{"formula": "RP-type layered perovskite Sr5Zr4O13", "case": "stress-free, space group Cmc21", "xc": "r²SCAN+rVV10", "remark": "not checked against measurements", "effective coordination number of Zr": 6, "maximum Zr displacement from the ideal position [Å]": 0.11, "maximum O displacement from the ideal position [Å]": 0.48}
{"formula": "perovskite BaZrO3 with 2 Ga for Zr and 1 O vacancy in 8 formula units", "case": "lowest arrangement found, stress-free, space group Amm2", "xc": "r²SCAN+rVV10", "remark": "not checked against measurements; its symmetry isn't settled", "effective coordination number of Zr": 5.9, "maximum Zr displacement from the ideal position [Å]": 0.02, "average Ga bond length [Å]": 1.967, "shortest bond distance involving gallium [Å]": 1.874, "effective coordination number of Ga": 4.9, "maximum Ga displacement from the ideal position [Å]": 0.22}